With ωB97M-V//ωB97X-D3(BJ), we obtain for the gas-phase dissociative ionization e⁻ + Cr(CO)4(NCMe) → Cr(CO)4⁺ + MeCN + 2 e⁻ (NCMe: acetonitrile) (remark: not checked against measurements; far from the other functionals; a ground state's spin is unsure) a 0 K thermochemical limit for the reaction of 7.55 eV.
With ωB97M-V//ωB97X-D3(BJ), we obtain for e + Cr(CO)₅(PF₃) → PF₃ + Cr(CO)₅+ + 2e (dissociative ionization, gas phase) (remark: not checked against measurements; far from the other functionals; the double hybrid and the other functionals disagree; a ground state's spin is unsure) a 0 K thermochemical limit for the reaction of 9.10 eV.
With PBE0-D3(BJ)//ωB97X-D3(BJ), we obtain for the gas-phase dissociative electron attachment e⁻ + Zr(OMe)4(SMe2) → Zr(OMe)3(SMe2) + OCH3⁻ (remark: not checked against measurements) a 0 K thermochemical limit for the reaction of 3.23 eV.
With B2GP-PLYP-D3(BJ)//ωB97X-D3(BJ), we obtain for the gas-phase dissociative ionization e⁻ + ScCl2(SMe) → ScCl2 + SMe⁺ (rearranged) + 2 e⁻ (remark: not checked against measurements) a 0 K thermochemical limit for the reaction of 11.79 eV.
With CCSD(T)//ωB97X-D3(BJ), we obtain for the gas-phase ion-pair formation e⁻ + SbPhCl2 → SbPhCl⁺ + Cl⁻ + e⁻ (remark: not checked against measurements) a 0 K thermochemical limit for the reaction of 7.25 eV.
With ωB97M-V//ωB97X-D3(BJ), we obtain for the gas-phase dissociative ionization e⁻ + MnCp(CO)(SMe2) → MnCp(CO) + Me2S⁺ + 2 e⁻ (remark: not checked against measurements) a 0 K thermochemical limit for the reaction of 9.23 eV.
Calculations on the gas-phase dissociative electron attachment e⁻ + Ti(GeH3)(NMe2)3 → Ti(NMe2)3⁻ + GeH3 with B2GP-PLYP-D3(BJ)//ωB97X-D3(BJ) (remark: not checked against measurements; a ground state's spin is unsure) yield a 0 K thermochemical limit for the reaction of 2.88 eV.
Calculations on the gas-phase dissociative ionization e⁻ + As(NH2)(NHtBu)2 → As(NHtBu)2 + NH2⁺ + 2 e⁻ with r2SCAN-D4//ωB97X-D3(BJ) (remark: not checked against measurements) yield a 0 K thermochemical limit for the reaction of 13.81 eV.
Calculations on the gas-phase dissociative electron attachment e⁻ + Zr(OMe)4(NCMe) → Zr(OMe)3(NCMe) + OCH3⁻ (NCMe: acetonitrile) with PBE0-D3(BJ)//ωB97X-D3(BJ) (remark: not checked against measurements) yield a 0 K thermochemical limit for the reaction of 2.46 eV.
Calculations on the gas-phase dissociative ionization e⁻ + SiF3(SMe) → SiF3 + SMe⁺ (rearranged) + 2 e⁻ with B2GP-PLYP-D3(BJ)//ωB97X-D3(BJ) (remark: not checked against measurements) yield a 0 K thermochemical limit for the reaction of 11.84 eV.
Calculations on the gas-phase ion-pair formation e⁻ + SbH2(NHtBu) → SbH2⁻ + NHtBu⁺ (rearranged) + e⁻ with PBE0-D3(BJ)//ωB97X-D3(BJ) (remark: not checked against measurements) yield a 0 K thermochemical limit for the reaction of 5.89 eV.
Calculations on the gas-phase dissociative ionization e⁻ + SeH(NEt2) → Se(NEt2)⁺ + H + 2 e⁻ with ωB97M-V//ωB97X-D3(BJ) (remark: not checked against measurements) yield a 0 K thermochemical limit for the reaction of 10.22 eV.
With B2GP-PLYP-D3(BJ)//ωB97X-D3(BJ), we obtain for the gas-phase ion-pair formation e⁻ + As(NH2)(NHtBu)2 → As(NH2)(NHtBu)⁻ + NHtBu⁺ (rearranged) + e⁻ (remark: not checked against measurements) a 0 K thermochemical limit for the reaction of 6.99 eV.
With PBE0-D3(BJ)//ωB97X-D3(BJ), we obtain for the gas-phase dissociative electron attachment e⁻ + LaH(tBu)2 → LaH(tBu)⁻ + tBu (remark: not checked against measurements) a 0 K thermochemical limit for the reaction of 1.69 eV.
Calculations on the gas-phase dissociative ionization e⁻ + MoCl5(OSiMe3) → MoCl4(OSiMe3)⁺ + Cl + 2 e⁻ with r2SCAN-D4//ωB97X-D3(BJ) (remark: not checked against measurements) yield a 0 K thermochemical limit for the reaction of 9.89 eV.
Calculations on the gas-phase dissociative electron attachment e⁻ + Se(NH2)(NEt2) → Se(NH2) + NEt2⁻ with r2SCAN-D4//ωB97X-D3(BJ) (remark: not checked against measurements) yield a 0 K thermochemical limit for the reaction of 1.09 eV.
With CCSD(T)//ωB97X-D3(BJ), we obtain for the gas-phase DI channel e⁻ + FeI₂(CO)₂ → 2e⁻ + FeI(CO)₂⁺ + I (remark: not checked against measurements; a ground state's spin is unsure) a 0 K thermochemical limit for the reaction of 9.84 eV.
Calculations on the gas-phase dissociative electron attachment e⁻ + MoO2(NH2)(iPr-amd) → MoO2(iPr-amd) + NH2⁻ (iPr-amd: N,N'-diisopropylacetamidinato) with PBE0-D3(BJ)//ωB97X-D3(BJ) (remark: not checked against measurements) yield a 0 K thermochemical limit for the reaction of 2.16 eV.
With r2SCAN-D4//ωB97X-D3(BJ), we obtain for the gas-phase dissociative ionization e⁻ + Co(NH2)(iPr-amd) → Co(NH2)⁺ + iPr-amd + 2 e⁻ (iPr-amd: N,N'-diisopropylacetamidinato) (remark: not checked against measurements) a 0 K thermochemical limit for the reaction of 11.15 eV.
Calculations on the gas-phase dissociative ionization e⁻ + VEt4 → VEt3⁺ (rearranged) + C2H5 + 2 e⁻ with r2SCAN-D4//ωB97X-D3(BJ) (remark: not checked against measurements) yield a 0 K thermochemical limit for the reaction of 8.02 eV.
With ωB97M-V//ωB97X-D3(BJ), we obtain for the gas-phase ion-pair formation e⁻ + SnMe3(NiPr2) → SnMe2(NiPr2)⁺ + CH3⁻ + e⁻ (remark: not checked against measurements) a 0 K thermochemical limit for the reaction of 8.61 eV.
With B2GP-PLYP-D3(BJ)//ωB97X-D3(BJ), we obtain for the gas-phase dissociative electron attachment e⁻ + YH(NMe2)2 → Y(NMe2)2⁻ + H (remark: not checked against measurements) a 0 K thermochemical limit for the reaction of 2.27 eV.
With PBE0-D3(BJ)//ωB97X-D3(BJ), we obtain for the gas-phase dissociative electron attachment e⁻ + InCl2(iPr-amd) → InCl2 + iPr-amd⁻ (iPr-amd: N,N'-diisopropylacetamidinato) (remark: not checked against measurements) a 0 K thermochemical limit for the reaction of 1.74 eV.
With ωB97M-V//ωB97X-D3(BJ), we obtain for the gas-phase dissociative ionization e⁻ + ZrCl3(dmae) → ZrCl2(dmae) + Cl⁺ + 2 e⁻ (dmae: 2-dimethylaminoethoxo) (remark: not checked against measurements) a 0 K thermochemical limit for the reaction of 17.93 eV.
Calculations on the gas-phase dissociative ionization e⁻ + Nb(CF3)Cl4 → NbCl4 + CF3⁺ + 2 e⁻ with r2SCAN-D4//ωB97X-D3(BJ) (remark: not checked against measurements) yield a 0 K thermochemical limit for the reaction of 10.65 eV.
With r2SCAN-D4//ωB97X-D3(BJ), we obtain for the gas-phase ion-pair formation e⁻ + ScCl2(NEt2) → ScCl(NEt2)⁺ + Cl⁻ + e⁻ (remark: not checked against measurements) a 0 K thermochemical limit for the reaction of 7.41 eV.
With B2GP-PLYP-D3(BJ)//ωB97X-D3(BJ), we obtain for the gas-phase dissociative ionization e⁻ + YCl3(py) → YCl2(py)⁺ (rearranged) + Cl + 2 e⁻ (py: pyridine) (remark: not checked against measurements) a 0 K thermochemical limit for the reaction of 10.87 eV.
Calculations on the gas-phase dissociative ionization e⁻ + TiCl3(dmae) → TiCl2(dmae)⁺ + Cl + 2 e⁻ (dmae: 2-dimethylaminoethoxo) with ωB97M-V//ωB97X-D3(BJ) (remark: not checked against measurements) yield a 0 K thermochemical limit for the reaction of 10.20 eV.
Calculations on the gas-phase ion-pair formation e⁻ + Nb(vinyl)Cl4 → Nb(vinyl)Cl3⁺ (rearranged) + Cl⁻ + e⁻ with CCSD(T)//ωB97X-D3(BJ) (remark: not checked against measurements; some of this molecule's thresholds have a large triples correction) yield a 0 K thermochemical limit for the reaction of 6.90 eV.
With PBE0-D3(BJ)//ωB97X-D3(BJ), we obtain for the gas-phase dissociative ionization e⁻ + AsH(OiPr)2 → AsH(OiPr)⁺ + OiPr + 2 e⁻ (remark: not checked against measurements) a 0 K thermochemical limit for the reaction of 10.72 eV.
Calculations on the gas-phase dissociative ionization e⁻ + Ti(NMe2)3(OSiH3) → Ti(NMe2)2(OSiH3)⁺ + NMe2 + 2 e⁻ with PBE0-D3(BJ)//ωB97X-D3(BJ) (remark: not checked against measurements) yield a 0 K thermochemical limit for the reaction of 9.29 eV.
With r2SCAN-D4//ωB97X-D3(BJ), we obtain for the gas-phase dissociative electron attachment e⁻ + TeMe(OSiMe3) → TeMe + OSiMe3⁻ (remark: not checked against measurements) a 0 K thermochemical limit for the reaction of -0.19 eV.